Calculated properties

* hexagonal La2Mg6In3 [P-62m]: r2SCAN shear modulus 17.6 GPa, Young's modulus 46.5 GPa, Poisson ratio 0.32, density 4.30 g/cm³, hydrostatic bulk modulus 43.3 GPa, universal anisotropy index 1.0
* hexagonal Ba3Zn2Ga4 [P-6m2]: r2SCAN shear modulus 19.9 GPa, Young's modulus 51.0 GPa, Poisson ratio 0.28, density 5.28 g/cm³, hydrostatic bulk modulus 38.5 GPa, universal anisotropy index 0.25